MgCdZn2S4 (Pm) by PBEsol → mean distance from the S site to its 4 nearest neighbours 2.405 Å
ordered Cd0.25Zn0.75S (Pm, No. 6) by PBEsol → mean distance from the S site to its 4 nearest neighbours 2.372 Å
beta-sodium acid sulfate by r2SCAN → mean distance from the S site to its 4 nearest neighbours 1.485 Å
Sn3GeS4 (Cm) by rev-vdW-DF2 → mean distance from the S site to its 4 nearest neighbours 2.712 Å
Cd3HgS4 (Pm) by PBEsol → mean distance from the S site to its 4 nearest neighbours 2.528 Å
MgCd2HgS4 (Cm, No. 8) by PBEsol → mean distance from the S site to its 4 nearest neighbours 2.511 Å
HfZr3S8 (C2/m) by PBE → mean distance from the S site to its 4 nearest neighbours 2.714 Å
MgZn4CdS6 (C2, No. 5) by PBEsol → mean distance from the S site to its 4 nearest neighbours 2.378 Å